First-principles data

BIr2Ru2 [P63/mmc, hexagonal], (0001) surface plane; RPBE; ΔE_N (RPBE) 0.22 eV; ΔE_O (RPBE) 0.97 eV; ΔE_N* − ΔE_O* (RPBE) -0.75 eV
Al2LaPd [Cmcm, orthorhombic], (010) surface plane; RPBE; ΔE_N (RPBE) -1.76 eV
CoP2Rh3 [P-4m2, tetragonal], (101) surface plane; RPBE; ΔE_N (RPBE) 1.18 eV; ΔE_O (RPBE) 0.92 eV; ΔE_N* − ΔE_O* (RPBE) 0.26 eV
CPRu2Sm [Cmcm, orthorhombic], (112) surface plane; RPBE; ΔE_N (RPBE) -0.36 eV
ordered Hf0.5Ti0.5NiP [Pmn21, orthorhombic], (120) surface plane; RPBE; ΔE_N (RPBE) -0.39 eV
LuOs3B2 [P6/mmm], (10-10) surface; RPBE; ΔE_N (RPBE) -1.65 eV
CeCo2GeSi [I4mm], (001) surface; RPBE; ΔE_N (RPBE) -1.14 eV
Ca2Ni2Sm [C2/m, monoclinic], (001) surface plane; RPBE; ΔE_N (RPBE) -0.90 eV
ThNiBC [P4/nmm], (001) surface; RPBE; ΔE_N (RPBE) -0.88 eV
ErNiSi2 [Cmcm], (131) surface; RPBE; ΔE_N (RPBE) -0.72 eV
MoRhP [Pnma], (210) surface; RPBE; ΔE_N (RPBE) -0.12 eV; ΔE_O (RPBE) -0.93 eV; ΔE_N* − ΔE_O* (RPBE) 0.80 eV
P5TcW4 [C2, monoclinic], (31-1) surface plane; RPBE; ΔE_N (RPBE) -0.54 eV
AlRu2Y2 [Immm, orthorhombic], (001) surface plane; RPBE; ΔE_N (RPBE) -1.19 eV; CO adsorption energy using the revised PBE functional of Hammer, Hansen and Nørskov -1.92 eV; RPBE-calculated ΔE_ads(N) − ΔE_ads(CO) 0.73 eV
Ru2Y [Fd-3m, cubic], (111) surface plane; RPBE; ΔE_N (RPBE) -0.86 eV
OsRh6Ir4 [C2/m], (112) surface; RPBE; ΔE_N (RPBE) -0.50 eV; ΔE_O (RPBE) 0.36 eV; ΔE_N* − ΔE_O* (RPBE) -0.86 eV
B6Co15Ir8 [Fm-3m, cubic], (111) surface plane; RPBE; ΔE_N (RPBE) -0.41 eV; ΔE_O (RPBE) -0.19 eV; ΔE_N* − ΔE_O* (RPBE) -0.22 eV
AsPRh6Si [P3m1, trigonal], (0001) surface plane; RPBE; ΔE_N (RPBE) 1.58 eV; ΔE_O (RPBE) 1.46 eV; ΔE_N* − ΔE_O* (RPBE) 0.12 eV
Co2EuP2 [I4/mmm, tetragonal], (001) surface plane; RPBE; ΔE_N (RPBE) -0.96 eV
PRe2 [Pnma, orthorhombic], (101) surface plane; RPBE; ΔE_N (RPBE) -0.92 eV
Co2GeLaSi [I4mm, tetragonal], (001) surface plane; RPBE; ΔE_N (RPBE) -1.12 eV